Calculations on the (100) face of silver cadmium aluminum telluride AgCdAlTe3 (space group #8) with r2SCAN+rVV10 (remark: may be polar) yield a γ_surf of 0.44 J/m².
With DFT (r2SCAN), we obtain for the (10-11) surface of NaSrP (space group P-62m) (remark: may be polar) a γ_surf of 0.72 J/m².
Calculations on the low-temperature V3O5(100) surface with DFT (r2SCAN) yield a γ_surf of 1.22 J/m².
With DFT (r2SCAN), we obtain for the (011) surface of La2Ru (space group Pnma) a γ_surf of 0.80 J/m².
With DFT (r2SCAN), we obtain for the (401) surface of SeO2 (space group P42/mbc) (remark: perhaps lowered by a distortion) a γ_surf of 0.32 J/m².
With r2SCAN+rVV10, we obtain for the (10-14) surface of SnGe3Te4 (space group R3m) a γ_surf of 0.35 J/m².
With DFT (r2SCAN), we obtain for the (101) surface of Sc6Ni2Rh (space group Immm) (no spin) a γ_surf of 1.35 J/m².
With r2SCAN+rVV10, we obtain for the (101) face of copper cadmium indium selenide CuCd2InSe4 (space group #121) a γ_surf of 0.56 J/m².
Calculations on the (010) surface of RbCaPS4 (space group P21/m) with DFT (r2SCAN) yield a γ_surf of 0.21 J/m².
With DFT (r2SCAN), we obtain for the (001) face of Fe5Ni7 intermetallic (space group #123) a γ_surf of 2.53 J/m².
Calculations on the MnTiO3-I(0001) surface with r2SCAN+U yield a γ_surf of 0.92 J/m².
Calculations on the (10-13) face of strontium magnesium phosphide SrMg5P4 (space group #164) with r2SCAN+rVV10 yield a γ_surf of 0.90 J/m².
With DFT (r2SCAN), we obtain for the (30-31) face of magnesium nickel arsenide MgNi6As4 (space group #187) (spin polarisation off) a γ_surf of 0.96 J/m².
Calculations on the (110) face of RhAl2 intermetallic (space group #227) with DFT (r2SCAN) yield a γ_surf of 1.80 J/m².
Calculations on the TiP2S6(111) surface (space group #43) with r2SCAN+rVV10 yield a γ_surf of 0.25 J/m².
With DFT (r2SCAN), we obtain for the (100) surface of La12Ni6Te (space group Im-3) (no spin) a γ_surf of 0.83 J/m².
Calculations on the (10-10) face of sodium niobium oxide NaNbO2 (space group #194) with DFT (r2SCAN) yield a γ_surf of 1.62 J/m².
Calculations on the ordered MgTe0.75Se0.25(100) surface (space group #115) with DFT (r2SCAN) yield a γ_surf of 0.40 J/m².
With r2SCAN+rVV10, we obtain for the zinc-blende GaSb(100) surface a γ_surf of 0.88 J/m².
With DFT (r2SCAN), we obtain for the (0001) face of barium strontium tin oxide Ba3SrSn2O6 (space group #164) a γ_surf of 0.51 J/m².
With DFT (r2SCAN), we obtain for the epsilon-Cu3Sn(001) surface (space group #59) a γ_surf of 0.89 J/m².
Calculations on the (110) face of platinum vanadium oxide Pt2V8O15 (space group #15) with DFT (r2SCAN) yield a γ_surf of 0.78 J/m².
Calculations on the (100) surface of CNS2F5 (space group P-1) with r2SCAN+rVV10 yield a γ_surf of 0.12 J/m².
Calculations on the (011) face of calcium vanadium oxide Ca5V3O12 (space group #62) with DFT (r2SCAN) yield a γ_surf of 0.67 J/m².